Crystal	Space group	Theory	Result
Hf6NiSb2	P-62m, No. 189	PBEsol with spin–orbit coupling	resistivity ρa at room temperature 200 micro-ohm cm; electrical resistivity along the c axis at room temperature 18 micro-ohm cm
Nb3Te4	P63/m	r2SCAN	resistivity ρa at room temperature 3300 micro-ohm cm; electrical resistivity along the c axis at room temperature 170 micro-ohm cm
TiP-type HfAs	P63/mmc	r2SCAN	resistivity ρa at room temperature 32 micro-ohm cm; electrical resistivity along the c axis at room temperature 55 micro-ohm cm
La3Mg3Pt2Cu	P-62m	PBEsol with spin–orbit coupling	resistivity ρa at room temperature 86 micro-ohm cm; electrical resistivity along the c axis at room temperature 36 micro-ohm cm
Ba2Nb5O9	P4/mmm, No. 123	r2SCAN	resistivity ρa at room temperature 17 micro-ohm cm; electrical resistivity along the c axis at room temperature 110 micro-ohm cm
ScTe4	P4/mcc, No. 124	r2SCAN	resistivity ρa at room temperature 57 micro-ohm cm; electrical resistivity along the c axis at room temperature 1700 micro-ohm cm
LiSr4Tm3Se8	R-3m, No. 166	r2SCAN	resistivity ρa at room temperature 30 micro-ohm cm; electrical resistivity along the c axis at room temperature 30 micro-ohm cm
SrRhGa4	Pmma, No. 51	r2SCAN	resistivity ρa at room temperature 35 micro-ohm cm; b-axis resistivity at room temperature 24 micro-ohm cm; electrical resistivity along the c axis at room temperature 46 micro-ohm cm